Computed values

We ran r2SCAN on the (001) facet of Sc2PdAl8 in #123 and found that its surface energy γ is 1.40 J m-2.

We ran r2SCAN on the (0001) facet of Mg2InN in #194 and found that its surface energy γ is 0.70 J m-2.

We ran r2SCAN on the (001) facet of Ba2HfO4 in #139 and found that its surface energy γ is 0.59 J m-2.

When the (21-1) facet of alpha-Sr2Cu(BO3)2 is calculated with r2SCAN+U, the surface energy γ is 0.77 J m-2.

When the (100) facet of full-Heusler Ru2TiGe is calculated with r2SCAN, the surface energy γ is 2.85 J m-2.

When the (21-30) facet of CeIr2B in #180 is calculated with r2SCAN, the surface energy γ is 1.70 J m-2.

When the (001) facet of U4Ni2C5 in #47 is calculated with r2SCAN, the surface energy γ is 1.45 J m-2.

We ran r2SCAN on the (116) facet of Ca2Pd2Pt2P3 in #119 and found that its surface energy γ is 1.15 J m-2.

We ran r2SCAN on the (10-12) facet of Sc2Hf3N4 in #164 and found that its surface energy γ is 1.95 J m-2.

When the (310) facet of In3AsSe3 in #8 is calculated with r2SCAN+rVV10, the surface energy γ is 0.58 J m-2.

When the (111) facet of orthorhombic Cs2MoO4 is calculated with r2SCAN+rVV10, the surface energy γ is 0.34 J m-2.

When the (100) facet of GdNi4In in #216 is calculated with r2SCAN, the surface energy γ is 1.64 J m-2.

We ran r2SCAN on the (103) facet of TmCu2Ge2 in #139 and found that its surface energy γ is 1.04 J m-2.

We ran r2SCAN on the (001) facet of Zr3Co4Ge4 in #71 and found that its surface energy γ is 1.83 J m-2.

We ran r2SCAN+rVV10 on the (120) facet of realgar (As4S4) and found that its surface energy γ is 0.19 J m-2.

We ran r2SCAN+rVV10 on the (10-1) facet of K2TaNiSe4 in #15 and found that its surface energy γ is 0.22 J m-2.

We ran r2SCAN+rVV10 on the (11-1) surface of In31WTe16S32 in Cm (remark: perhaps lowered by a distortion) and found that its surface energy γ is 0.50 J m-2.

We ran r2SCAN on the (10-11) facet of Ca7Mg4VO12 in #156 and found that its surface energy γ is 0.80 J m-2.

When the (110) facet of Tl24Hg7BeBr40 in #119 is calculated with r2SCAN, the surface energy γ is 0.12 J m-2.

When the (211) facet of inverse spinel FeGa2O4 in #74 is calculated with r2SCAN, the surface energy γ is 1.17 J m-2.

When the (001) surface of Eu2VO4 in I4/mmm is calculated with r2SCAN, the surface energy γ is 1.02 J m-2.

When the (021) facet of Y2Ir5B4 in #69 is calculated with r2SCAN, the surface energy γ is 2.17 J m-2.

When the (013) facet of Pt2Al in #62 is calculated with r2SCAN, the surface energy γ is 1.66 J m-2.

We ran r2SCAN on the (010) facet of La2GaTe in #63 and found that its surface energy γ is 0.32 J m-2.